First-principles data

## orthorhombic BiTeCl (bismuth tellurochloride) (No. 62)
r²SCAN+rVV10 results
static permittivity: 30

## K4ZnP2 (R-3m)
HSE06 results
theoretical least direct gap: 1.76 eV

## LiZn4N3 (P3m1)
r2SCAN results
volume: 11 Å³/atom

## cubic Li2PtH6 (lithium hexahydridoplatinate(IV)) (No. 225)
r2SCAN results
highest vibration at Γ, without the longitudinal shift: 2209 cm⁻¹
lowest optical vibration: 56 cm⁻¹
frequency of H in step with its own copies: 1325 cm⁻¹

## cubic Cs3BiCl6 (cesium hexachlorobismuthate(III)) (No. 225)
r²SCAN, of the electrons alone results
birefringence: 0.000
refractive index: 1.633
measured: Cs3BiCl6 (C2/c): refractive index = 1.754 (at 589 nm, greatest principal value)

## triclinic Hf3Se2S7 (No. 2)
r2SCAN results
mean electron mass: 0.22 m_e

## tetragonal AuKBr2 (No. 140)
r²SCAN+rVV10 with independent particles and HSE06's gap, at 589 nm results
birefringence at 589 nm, if that lies below the direct gap: 0.328
refractive index at 589 nm, if that lies below the direct gap: 2.06

## hexagonal GaCuSr (No. 194)
r2SCAN results
volume: 24 Å³/atom

## trigonal Na2ZrO6 (No. 157)
r2SCAN results
energy of formation: -1.6 eV/atom

## tetragonal MgTb6O6Cl8 (No. 115)
HSE06 results
remark: 4f levels left out
theoretical band gap: 5.8 eV

## monoclinic WGaN3 (No. 9), temperature: 300, grain: 50
r2SCAN results
lattice thermal conductivity in its best direction at 300 K by the Boltzmann equation in r2SCAN: 13.46 W/(m K)
lattice thermal conductivity in its worst direction at 300 K by the Boltzmann equation in r2SCAN: 9.86 W/(m K)
ratio of the best direction's lattice thermal conductivity to the worst's at 300 K by the Boltzmann equation in r2SCAN: 1.36
mean lattice thermal conductivity with one isotope of each element at 300 K by the Boltzmann equation in r2SCAN: 11.58 W/(m K)
mean width of the phonons, as a share of their frequency, at 300 K by the Boltzmann equation in r2SCAN: 1.0 %
share of the lattice thermal conductivity that is tunnelling between modes at 300 K by the Boltzmann equation in r2SCAN: 1 %

## cubic CuAs2 (No. 205)
r2SCAN results
share of sunlight that a flat surface absorbs: 31 %
plasmonic quality −ε1/ε2 at 633 nm: 0.44
reflectance at 633 nm: 69 %
transmittance of daylight through a film 10 nm thick: 13 %
contrast of the reflectance between polarisations at 633 nm: 0 points
mean ε2 of the transitions between bands from 800 to 2500 nm: 47.9